First-principles data

Compound	Case	Functional	Remark	Result
decomposition of adsorbed Ir(CH2CH)(C2H4) to adsorbed Ir(C2H4) and adsorbed CH2CH on the Ir(100) surface	-	harmonic transition-state theory on r2SCAN+rVV10//rev-vdW-DF2	the same calculation in rev-vdW-DF2 missed its lab check on barriers	log10 k_fwd (s⁻¹) at 200 °C 10.9; log10 k_fwd (s⁻¹) at 300 °C 11.2; log10 k_fwd (s⁻¹) at 400 °C 11.4; log10(k_rev/s⁻¹) at 300 °C, per site at unit coverages 8.1
CH3CH2OH* → CH2CH2OH* + H* on Ru(0001) with 0.6 p-cymene molecules per nm² preadsorbed	1.59 nm² cell, cymene: p-cymene	harmonic transition-state theory on RPBE//rev-vdW-DF2	-	log10 k_fwd (s⁻¹) at 200 °C 4.0; log10 k_fwd (s⁻¹) at 300 °C 5.4; log10 k_fwd (s⁻¹) at 400 °C 6.4; log10(k_rev/s⁻¹) at 300 °C, per site at unit coverages 7.1
surface reaction Rh(acac)(CO)2* → Rh(CH3C(O)CHC(CH2)O)(CO)2* + H* on the Rh(111) surface carrying 15.9 preadsorbed Zn per square nanometre	1.57 nm² cell, acac: acetylacetonate	harmonic transition-state theory on optB88-vdW//rev-vdW-DF2	the same calculation in rev-vdW-DF2 missed its lab check on clean surfaces' barriers; may be too fast, as any rise to the separated fragments isn't counted	log10 k_fwd (s⁻¹) at 200 °C -1.3; log10 k_fwd (s⁻¹) at 300 °C 1.0; log10 k_fwd (s⁻¹) at 400 °C 2.6; log10 of the reaction probability per gas-surface collision at 300 °C -7.5
reaction MoCp(CO)2(NO)* → Mo(CO)2(NO)* + (Cp)* on Mo(110) precovered with 9.1 CO per nm²	1.75 nm² cell	harmonic transition-state theory on rev-vdW-DF2	this method missed its lab check on clean surfaces' barriers; an adsorbed state may be short-lived; a lower path may have been missed; only an estimate, as no saddle converged; may be too fast, as any rise to the separated fragments isn't counted	log10 k_fwd (s⁻¹) at 200 °C -31.6; log10 k_fwd (s⁻¹) at 300 °C -23.1; log10 k_fwd (s⁻¹) at 400 °C -17.1